Calculated properties

Within r²SCAN+U shifted to the HSE06 gap, double perovskite Ti₂FeCaO₆ is found to have a refractive index at 589 nm (E ⊥ c) of 2.55 and a refractive index for 589 nm light polarised parallel to the c-axis of 2.60.
Hf2FeZn in P4/mmm was studied in r2SCAN meta-GGA, where its Hf-5d N(EF) per eV per Hf atom equals 0.48, its Fe-3d N(EF) per eV per Fe atom equals 0.54 and its Zn-3d N(EF) per eV per Zn atom equals 0.015.
Within r2SCAN meta-GGA, AlNaSeS in Cc, monoclinic is found to have a V/N of 24.3 Å³ per atom.
Within r2SCAN meta-GGA, Pd₄NiFe in Cmmm, orthorhombic is found to have an average partial charge on iron by Bader partitioning of 0.83 e, an average partial charge on nickel by Bader partitioning of 0.21 e and an average partial charge on palladium by Bader partitioning of -0.26 e.
Within r2SCAN meta-GGA, Mn2Ni3As in R-3m is found to have a heat of formation of -0.31 eV atom⁻¹.
Within r²SCAN+rVV10, Pa₂OBr₈ in Immm, orthorhombic is found to have an n-type DOS effective mass of 22 mₑ, a NC (300 K) of 2.6e+21 cm⁻³, an energy separation to the next conduction band of 0.00 eV, a hole eff. mass of 3.3 mₑ, a hole density-of-states effective mass of 5.8 mₑ and an effective density of states in the valence band at room temperature of 3.5e+20 cm⁻³.
C₈H₅BrO₄ in P1̄, triclinic was studied in r²SCAN+rVV10, where its linear pressure coefficient of Eg equals -195 meV/GPa, its theoretical volumetric deformation potential of the energy gap equals 2.70 eV, its theoretical volume deformation potential of the minimum direct band gap equals 1.52 eV and its bulk modulus B equals 13.8 GPa.
Al₃LuC₃ in P6₃/mmc, hexagonal was studied in HSE06 hybrid DFT, where its theoretical E_gap equals 0.70 eV.